[HSE06] Zn3STe2(100) in Imm2, film 12.4 angstroms in thickness: ionisation energy = 6.01 eV
[LDA] Sb2STe2 in Pm, 2D sheet, number of layers: 1 (remark: doubtful): ionisation energy = 5.54 eV
[r²SCAN] CdCsAs, (100) thin film, approximately 9 Å thick, indexed in the ordered unit cell, with Bi on the outermost As sites: ionisation energy = 2.79 eV
[LDA] AgP3O8(110) in C2/m, film 4.1 angstroms in thickness: ionisation energy = 7.15 eV
[BEEF-vdW] Tl2BeSiTe4, (100) thin film, approximately 8 Å thick, indexed in the ordered unit cell, with S on the outermost Te sites: ionisation energy = 6.02 eV
[GGA-PBEsol] scandium(III) telluride (Sc2Te3) in R-3c, (0001) slab, film 13.2 angstroms in thickness: ionisation energy = 5.37 eV
[HSE06] Pd2GeO6, substitutional As impurity at the O site (next to 2 Ge and 1 Pd) in a sheet, 1/30 substitution (remark: doubtful): ionisation energy = 7.58 eV
[HISS+SOC] Cu2YLaO4(11-20) in P-3m1, film 9.2 angstroms in thickness: ionisation energy = 4.97 eV
[HSE06] BaAs3(001) in P21/c, film 8.5 angstroms in thickness: ionisation energy = 3.99 eV
[HISS+SOC] Bi2CaO4(010) in Fdd2, film 11.9 angstroms in thickness: ionisation energy = 4.91 eV
[optB88-vdW] Bi3SbGa2Te9 in Cm, 2D sheet, number of layers: 1 (remark: doubtful): ionisation energy = 5.10 eV
[vdW-DF3-opt2] BaRbBr3(100) in Pmmn, film 4.9 angstroms in thickness: ionisation energy = 6.59 eV
[GGA-PBEsol] ordered InTe0.5S0.5, 2D sheet (remark: doubtful): ionisation energy = 5.62 eV
[GGA-PBEsol] Ru3Ti2Sb2(11-20) in R3m, film 4.4 angstroms in thickness: ionisation energy = 4.21 eV
[r2SCAN+rVV10] LiAgC2 in P-6m2, (11-20) surface, 9.4 Å film: ionisation energy = 6.02 eV
[GGA-PBEsol] Cd2SrK2O4(010) in C2/m, film 7.4 angstroms in thickness: ionisation energy = 4.01 eV